Simulation summary

Compound, Space group, System, Theory, Remark, Result
amorphous InGaZnO4 (cooled at 3 K/ps), -, "O atom (bonded to 1 Ga and 3 Zn; 3.68 Å from the defect) at an O vacancy holding two H (charge 0; as two H on metals; the missing O was bonded to 2 In and 1 Zn; nearest metals In at 2.0 Å, In at 2.1 Å, Zn at 2.2 Å, Ga at 2.9 Å and Zn at 3.3 Å)", HSE06 on r2SCAN geometries, "such values missed their lab check; a learned potential made the glass; the sign means little, as η is near 1", oxygen-17 quadrupolar coupling C_Q -3.27 MHz
4H-SiC, P63mc, "Mo on C's site, 4H polytype, hexagonal (h) C site, charge +2, Mo relaxed off the site, like an interstitial beside a vacancy", r²SCAN, -, minimum principal value of the onsite force-constant tensor Φii of the molybdenum atom 21.0 eV/Å²; on-site force constant of Mo along the intermediate principal axis 38.3 eV/Å²; on-site IFC of Mo (stiffest axis) 38.9 eV/Å²
the gas-phase dissociative electron attachment e⁻ + AuCl(PH3) → AuCl⁻ + PH3, -, -, CCSD(T)//ωB97X-D3(BJ), not checked against measurements, thermochemical onset at 0 K 0.25 eV
oxygen vacancy (V_O) close to the interface between amorphous SiO2 and amorphous InGaZnO4, -, "1.6 Å into the amorphous SiO2 from interface 1, total charge 0, reaction: the O vacancy + H2 → 2 H on its cations", r2SCAN + transition-state theory with a kT/h prefactor, one path at one site in one model; the bonds that change differ from those named; may include a change elsewhere in the stack; not checked against measurements, log10 of the forward rate constant (s⁻¹) from the ZPE-corrected barrier at 125 °C -9.3; log10 of the forward rate constant (s⁻¹) from the ZPE-corrected barrier at 400 °C 0.0; base-10 logarithm of the reverse rate constant (s⁻¹) including zero-point energy at 125 °C -12.3; base-10 logarithm of the reverse rate constant (s⁻¹) including zero-point energy at 400 °C -1.8
aqueous oxidation of the Si-Si bond of SiH2-SiH2 in the ring SiH2(SiH2)3 (a cluster model of amorphous silicon) by HO2⁻, -, "stepwise oxidation mechanism, 3 additional explicit waters, etchant concentration 1 mol/L", ωB97M-V/C-PCM//B3LYP-D4, this method missed its lab check, "free energy of the pre-reaction complex with respect to the isolated reactants at 25 °C 15.3 kJ mol⁻¹; Gibbs free energy of the first transition state (Si-O bond formation) relative to the separated reactants at 25 °C 18.7 kJ mol⁻¹; ΔG(IM1) vs. separated reactants (bond intact, 25 °C) -6.5 kJ mol⁻¹; ΔG_TS2 (Si-Si breaking, T = 25 °C, relative to the free reactants) 3.4 kJ mol⁻¹; G_IM2 − ΣG(isolated reactants) at 25 °C (bond-cleaved intermediate with the vacated site unoccupied) -23.2 kJ mol⁻¹; Gibbs energy of the third transition state relative to the separated reactants (Si-O forms and O-O breaks, 25 °C) 16.0 kJ/mol"
Cu adatom on pseudomorphic 2 ML Ni/Co(0001), -, -, transition-state theory on r2SCAN+rVV10 with RPBE's prefactor, "not checked against measurements; the added element's arrangement is assumed; only a scale, as the barrier is under 3 kT", per-path rate constant for hopping in the lowest-barrier direction at 100 °C 1.3e+11 s⁻¹; per-path rate constant for hopping in the lowest-barrier direction at 250 °C 2.7e+11 s⁻¹; per-path rate constant for hopping in the lowest-barrier direction at 400 °C 4.1e+11 s⁻¹
Si3≡C• dangling bond near the SiO2/4H-SiC(1-100) interface, -, "0.2 Å into the 4H-SiC from interface 1, total charge 0, reaction: C• + H2 → C-H + H", RPBE, one path at one site in one model; the same calculation in HSE06 missed its lab check, forward barrier height 0.61 eV; backward barrier 0.44 eV; reaction energy (negative = exothermic) 0.17 eV
bilayer of a-Al2O3 on top of a-InGaZnO4, -, "O atom (bonded to 1 Ga at 1.86 Å, 2 Zn at 1.95 to 2.30 Å and 1 In at 2.22 Å; 6.7 Å into the amorphous InGaZnO4 from the interface) in a stack", HSE, one small model of the interface, IAO partial charge on O in the ground state -0.97 e
the reactant complex of the gas-phase protolysis MoH2Cp2 + HI → MoHCp2I + H2, -, singlet, ωB97X-D3(BJ), -, entropy change from the isolated reactants at 298 K and 1 bar -132.0 J/(mol K); net Hirshfeld charge on the first reactant moiety 0.10 e
gaseous IrS2, -, name: iridium disulfide, ωB97M-V//ωB97X-D3(BJ), spin-contaminated, relative electronic energy of the quartet state (doublet = 0) 0.18 eV
antiparallel-stacked heterobilayer of ZrS2 atop H-phase MoTe2 with the stacking sequence AbA BaC, -, "site letters run upward, cations lowercase and anions uppercase, layers constrained to equal in-plane lattice constants", rev-vdW-DF2, "not checked against measurements; rough, as the gap is nearly or fully closed; sensitive to the choice of valence shells", vertical distance between the nearest atomic planes of adjacent layers 3.219 Å
cyclic CH(SiCl3)CHCHCHCH adsorbed on the Si-terminated TiSi(210) surface (lattice parameters b < c < a), -, -, rev-vdW-DF2, this method missed its lab check, "ΔE_ads (negative for stable adsorption) -1.02 eV; formation energy ΔEf with respect to gaseous HCl, SiH4, CH4 and H2 2.42 eV"
amorphous oxide of In and Ga in the atomic ratio 3:1, -, "H atom (neighbours Ga at 1.53 Å (which has 3 O), In at 2.27 Å (5 O); nearest O at 2.14 and 2.58 Å) at interstitial H (charge -1; as H on metal; nearest metals Ga at 1.5 Å, In at 2.3 Å, In at 2.5 Å, In at 3.3 Å and Ga at 3.4 Å)", HSE06 on r2SCAN geometries, "such values missed their lab check, which had only other elements; a learned potential made the glass; usually not the lowest form at this charge; includes a lasting rearrangement of the glass", quadrupolar coupling C_Q(²H) 0.085 MHz; ηQ 0.27
adlayer of tmm on Ru(0001), -, "1.02 nm² cell, tmm: trimethylenemethane", r2SCAN+rVV10//rev-vdW-DF2, "a forced packing, past saturation", "integral formation energy per adsorbate at 5.9 nm⁻², CH4(g)/H2(g) references 4.80 eV"
Al5Mo, R-3c, stoichiometric composition, PBEsol + transition-state theory with r2SCAN vibrations, the same calculation in r2SCAN missed its lab check on diffusion in compounds; a lower path may exist, "Ea of Al net-transport diffusivity (not tracer) at 300 °C, ∥ c 1.54 eV; lg D of Al parallel to c at 100 °C, mass-transport diffusivity rather than tracer diffusivity, D in cm² s⁻¹ -22.5; lg D of Al parallel to c at 300 °C, mass-transport diffusivity rather than tracer diffusivity, D in cm² s⁻¹ -15.2; lg D of Al parallel to c at 400 °C, mass-transport diffusivity rather than tracer diffusivity, D in cm² s⁻¹ -13.2"
2×1-reconstructed Si(100) with each dimer atom terminated by one H, -, "reaction Si-H* + Hf(NEtMe)4 → Si-NEtMe* + HfH(NEtMe)3 (ligand's swap with surface hydrogen), in-plane supercell area 1.18 nm²", ωB97M-V//r2SCAN+rVV10, not checked against measurements, "maximum uphill energy along the full pathway through desorption, from any state to any later one 1.32 eV"